Simulation summary

We ran the Bethe-Salpeter equation (on r2SCAN's bands) on Cd(NH3)I [C2/m] and found that its S_1 exciton binding energy (BSE) is 0.407 eV, its energy separation from S_1 to the first bright excitonic state is 0.000 meV and its singlet–triplet exchange splitting of the lowest exciton is 485.7 meV.

We ran r2SCAN+U on KCoO2 [I-42d] and found that its highest magnetic moment on any atom is 2.74 μ_B, its saturation magnetic polarisation J_s is 0.00 T and its E(lowest non-FM order) − E(FM) is -305 meV per magnetic atom.

We ran r2SCAN+rVV10 with independent particles and r2SCAN+rVV10's gap, at long wavelengths on Cd2ZnTe3 [Cc] and found that its Δn(ω→0) in the IPA is 0.011 and its long-wavelength refractive index (IPA) is 2.81.

When Pb2SnBr6 [C2/m] is calculated with DD-RSH-CAM with spin-orbit coupling, the computed bandgap is 2.72 eV.

When KNa2AgO2 [Pnnm] (temperature: 300) is calculated with Boltzmann equation in PET-MAD, on a structure that the potential relaxed and DFT didn't, the off-diagonal share of the lattice thermal conductivity at 300 K in an MLIP-based BTE calculation is 10 %, the 4ph share of the total scattering rate of heat-carrying phonons at 300 K (phonon BTE with an ML potential) is 12 % and the MFP below which phonons contribute 50% of κ_lat at 300 K (ML potential, BTE) is 11.5 nm.

We ran r²SCAN on scheelite calcium chromate and found that its crystallographic density D_x is 3.51 g cm⁻³, its energy relative to competing phases is 27 meV atom⁻¹ and its E_coh per atom is 5.32 eV atom⁻¹. In the lab, CaCrO4 (I41/amd) shows a density of 3.12 g/cm³.

We ran Boltzmann equation in PET-MAD, on a structure that the potential relaxed and DFT didn't on Na3CuGe4 [Pmmn] (temperature: 300) and found that its mean phonon thermal conductivity κ_ph at 300 K from the Peierls-Boltzmann equation with a learned interatomic potential is 1.55 W m⁻¹ K⁻¹, its BTE-calculated κ_latt in the direction of easiest heat flow at 300 K (ML interatomic potential) is 2.11 W m⁻¹ K⁻¹, its min. principal κ_L (300 K, BTE, MLIP) is 0.88 W m⁻¹ K⁻¹, its ratio of maximum to minimum directional lattice thermal conductivity at 300 K from the Boltzmann transport equation with a machine learning interatomic potential is 2.39, its average lattice thermal conductivity without isotope scattering at 300 K from the Boltzmann transport equation with a machine-learned interatomic potential is 1.56 W m⁻¹ K⁻¹ and its MLIP-predicted mean relative line width of the phonon modes at 300 K from the Peierls-Boltzmann equation is 3.6 %.

We ran r2SCAN+rVV10 on Ba2GeSe4 [P21/m] and found that its lowest optical phonon frequency at Γ is 34 1/cm, its frequency of the highest optical mode at the Γ point (LO–TO splitting included) is 303 1/cm and its mean infrared-active phonon frequency is 44 1/cm.

We ran r²SCAN on NaTaO2F2 [Pnc2] and found that its computed minimum direct energy gap is 3.98 eV.

We ran r²SCAN on NiP [Pbca] and found that its spin polarization P of the electric current (P < 0 for minority spin) is 0.0 %, its minimum plasma energy ħω_p over all directions is 2.34 eV, its plasma frequency maximized over polarization directions is 2.84 eV, its ρλ figure of merit is 26.6 10⁻¹⁶ Ω m², its ρλ along the best axis is 23.3 10⁻¹⁶ Ω m² and its ρλ along the worst axis is 29.3 10⁻¹⁶ Ω m².

When KW2O6 [Fm-3m] is calculated with linear response in r2SCAN, the r2SCAN electron-phonon coupling strength is 0.24.

We ran r²SCAN on W2IrN [P-6m2] and found that its V/N is 12.6 Å³/atom.

We ran r2SCAN, averaged at 300 K on LiGa2SbO6 [Pmn21] and found that its ⟨m_h*⟩ is 2.53 m0.

We ran r²SCAN on LaAcO2Te [P4/mmm] and found that its heat of formation is -3.29 eV atom⁻¹.

We ran HSE06+D3 on LiMgGa3As4 [P-43m] and found that its V/N is 21.0 Å³/atom.

When CaPdSn2 [Cmcm] is calculated with r2SCAN, for the best-conducting or the mean polarisation, the lowest plasmon energy for the most conductive or the average polarisation is 13.20 eV.